First-principles data

1. Ni2PtCu4Al3 (P3m1): PBEsol volume 13.7 Å³ per atom